Nb3TaTe8 (space group P-6m2) | vdW-DF3-opt2 | D_calc 7.82 g/cm^3 | energy above the convex hull of competing phases 28 meV atom⁻¹ | density of states at the Fermi energy 0.95 per eV per atom
scheelite-type MoBaO4 (space group I41/a) | r2SCAN meta-GGA | D_calc 4.91 g/cm^3 | energy above the convex hull of competing phases -116 meV atom⁻¹ | cohesive energy per atom 5.93 eV per atom; vs observed: density = 4.975 g/cm³ (298 K)
AlAgLi2 (space group F-43m) | r2SCAN meta-GGA | D_calc 4.00 g/cm^3 | energy above the convex hull of competing phases -11 meV atom⁻¹ | cohesive energy per atom 2.63 eV per atom | density of states at the Fermi energy 0.31 per eV per atom
Na5AsSe4Br2 (space group Amm2) | r2SCAN+rVV10 | D_calc 3.30 g/cm^3 | energy above the convex hull of competing phases 58 meV atom⁻¹ | cohesive energy per atom 2.98 eV per atom
CsCl-type RhFe | r2SCAN meta-GGA | D_calc 9.84 g/cm^3 | energy above the convex hull of competing phases -32 meV atom⁻¹ | cohesive energy per atom 5.29 eV per atom | density of states at the Fermi energy 0.86 per eV per atom
FeZrSi (space group Pnma) | r2SCAN meta-GGA | D_calc 6.29 g/cm^3 | energy above the convex hull of competing phases -41 meV atom⁻¹ | cohesive energy per atom 5.71 eV per atom | density of states at the Fermi energy 0.25 per eV per atom
Rh7Er4Ge6 (space group Im-3m) | r2SCAN meta-GGA | D_calc 10.62 g/cm^3 | energy above the convex hull of competing phases -60 meV atom⁻¹ | density of states at the Fermi energy 0.48 per eV per atom
BaW2O12P2 (space group P21/c) | r2SCAN meta-GGA | D_calc 5.46 g/cm^3 | energy above the convex hull of competing phases -5 meV atom⁻¹ | cohesive energy per atom 6.01 eV per atom
CdP2 (space group P63/mmc), spin-restricted | optB86b-vdW | D_calc 4.50 g/cm^3 | density of states at the Fermi energy 0.111 per eV per atom; vs observed: CdP2 (tetragonal): density = 4.19 g/cm³
Cu2AgSbS4 (space group I-42m) | r2SCAN meta-GGA | D_calc 4.84 g/cm^3 | energy above the convex hull of competing phases 19 meV atom⁻¹ | cohesive energy per atom 3.38 eV per atom
ThSrN2 (space group R-3m) | r2SCAN meta-GGA | D_calc 7.89 g/cm^3 | energy above the convex hull of competing phases -177 meV atom⁻¹ | cohesive energy per atom 5.86 eV per atom
C1b SnAuMn | r2SCAN meta-GGA | D_calc 9.62 g/cm^3 | energy above the convex hull of competing phases -26 meV atom⁻¹ | cohesive energy per atom 3.54 eV per atom | density of states at the Fermi energy 0.28 per eV per atom
Ir3SrB2 (space group P6/mmm) | r2SCAN meta-GGA | D_calc 13.86 g/cm^3 | energy above the convex hull of competing phases 34 meV atom⁻¹ | cohesive energy per atom 6.50 eV per atom | density of states at the Fermi energy 0.16 per eV per atom
InAu3Pd6 (space group P21/m) | r2SCAN meta-GGA | D_calc 13.83 g/cm^3 | energy above the convex hull of competing phases 24 meV atom⁻¹ | cohesive energy per atom 3.97 eV per atom | density of states at the Fermi energy 0.50 per eV per atom
CuMgInTe3 (space group C2221) | r2SCAN meta-GGA | D_calc 5.15 g/cm^3 | energy above the convex hull of competing phases 16 meV atom⁻¹ | cohesive energy per atom 3.05 eV per atom
SnGa2MgN4 (space group Pmn21) | r2SCAN+rVV10 | D_calc 5.62 g/cm^3 | cohesive energy per atom 4.43 eV per atom
SnPbTeO6 (space group P-31c) | r2SCAN meta-GGA | D_calc 6.86 g/cm^3 | energy above the convex hull of competing phases -13 meV atom⁻¹ | cohesive energy per atom 4.25 eV per atom
Sr2OCN2 (space group R-3m) | rev-vdW-DF2 | D_calc 3.81 g/cm^3 | energy above the convex hull of competing phases 24 meV atom⁻¹
GeV2O6 (space group P42/mnm) | r2SCAN+U | D_calc 5.18 g/cm^3 | energy above the convex hull of competing phases 2 meV atom⁻¹
MgCrVO4 (space group Imma) | r2SCAN meta-GGA | D_calc 4.34 g/cm^3 | energy above the convex hull of competing phases 3 meV atom⁻¹ | cohesive energy per atom 5.73 eV per atom
ScTe5 (space group Cmcm) | r2SCAN+rVV10 | D_calc 5.63 g/cm^3 | energy above the convex hull of competing phases 60 meV atom⁻¹ | cohesive energy per atom 3.33 eV per atom | density of states at the Fermi energy 0.26 per eV per atom
L10 PtNi | r2SCAN meta-GGA | D_calc 16.06 g/cm^3 | energy above the convex hull of competing phases -14 meV atom⁻¹ | cohesive energy per atom 5.27 eV per atom | density of states at the Fermi energy 1.00 per eV per atom
sigma-Ni2P2O7 (space group P21/c) | r2SCAN+U | D_calc 4.23 g/cm^3 | energy above the convex hull of competing phases -12 meV atom⁻¹; vs observed: Ni2P2O7 (β, C2/m): density = 4.1698 g/cm³ (single crystal, 853 K, X-ray density, high-temperature Weissenberg X-ray)
BeZnGe2N4 (space group I-4) | r2SCAN+rVV10 | D_calc 5.63 g/cm^3 | energy above the convex hull of competing phases 37 meV atom⁻¹ | cohesive energy per atom 4.68 eV per atom